DFT results

As measured, MgSe (phase not stated) has a formation enthalpy of -65.2 kcal/mol, or -1.41 eV/atom (298 K). When wurtzite magnesium selenide is calculated with r²SCAN+rVV10, the formation energy is -1.45 eV per atom.
When perovskite calcium hafnium sulfide is calculated with DFT-r2SCAN, the formation energy is -2.04 eV per atom.
Experimentally, K2HfCl6 (Fm-3m) has a formation enthalpy of -1957 kJ/mol (298 K). When K2HfCl6 [P321] is calculated with DFT-r2SCAN, the formation energy is -2.24 eV per atom.
We ran r²SCAN+rVV10 on Tl4PbSe3 [P4/ncc] and found that its formation energy is -0.49 eV per atom.
We ran DFT-PBE on LiAlSe2 [Pna21] and found that its formation energy is -1.10 eV per atom.
When hexagonal Al2Gd [P6/mmm, #191] is calculated with DFT-PBE, the formation energy is -0.49 eV per atom.
When orthorhombic Pt4SrRb [Cmmm, #65] is calculated with DFT (LDA), the formation energy is -0.43 eV per atom.
We ran r²SCAN+U on tetragonal MnK2O2 [I4/mmm, #139] and found that its formation energy is -1.50 eV per atom.
We ran DFT-r2SCAN on rhombohedral Pb3Li8 [R-3m, #166] and found that its formation energy is -0.40 eV per atom.
We ran r²SCAN+U on monoclinic Cr3K2SbO8 [P2_1/c, #14] and found that its formation energy is -2.17 eV per atom.
When LaLu2BiO6 [R3] is calculated with DFT-PBE, the formation energy is -2.88 eV per atom.
When LiCo2CrO4 [P2/m] is calculated with r²SCAN+U, the formation energy is -1.77 eV per atom.